compound; symmetry; functional; ΔE_mix vs. Imm2 Rb₄Al₅In and Imm2 Rb₄InGa₅ [meV atom⁻¹]
orthorhombic Rb₄AlInGa₄; Imm2, no. 44; hybrid DFT (HSE06); -10.57